Computed values

[DFT (r2SCAN)] Al2Fe9Nb in P4/mmm: ΔE_f = -0.1 eV/atom